ZnAg₂Sr in R3̄m, (112̄0) surface, 4.5 Å film
functional: BEEF-vdW
electronic DOS in a window of about ±0.2 eV centered on the Fermi energy: 0.313 states/eV per atom

SnCuPd₂ in P4/mmm, neutral tin vacancy (V(Sn)), 32-atom cell, from the pure elements
functional: HSE06
remark: doubtful: it includes the strain energy of another functional's geometry
defect formation energy: 1.7 eV

PdPt₃Ca₂Si₄ in C222, neutral platinum vacancy (V(Pt)) (5-fold site), 30-atom cell, from the pure elements
functional: PBEsol
remark: doubtful
defect formation energy: 3.1 eV

ordered In₀.₂₅Al₀.₇₅N in P2₁, neutral indium-on-aluminum antisite defect (In(Al)) (site 1 of 3), 32-atom cell
functional: DD-PBE0
computed largest energy gap near the Fermi level: 4.105 eV
computed energy gap between occupied and unoccupied states: 4.105 eV

Bi₃GaAg₃S₈ in R3̄m, neutral interstitial oxygen atom (Oᵢ), 30-atom cell, from the pure elements
functional: LDA
remark: doubtful: it includes the strain energy of another functional's geometry
defect formation energy: -1.2 eV

Cd4HgS2TeSe2 in Cm
functional: PBEsol
mixing energy relative to Cd₄HgS₂Se₃ and Cd₄HgS₂Te₃ in the Cm structure: 7.581 meV atom⁻¹

Sn2GeSi in P-3m1, neutral Ge-on-Sn antisite (next to 1 Ge and 3 Sn), 32-atom cell, from the pure elements
functional: PBEsol
defect formation energy: -0.2 eV

Y5TeSe5 in C2/m, (100) surface, 12.2 Å film
functional: HSE06
remark: doubtful: the run may have ended in a false, metastable or unconverged electronic or spin state
electronic DOS in a window of about ±0.2 eV centered on the Fermi energy: 0.246 states/eV per atom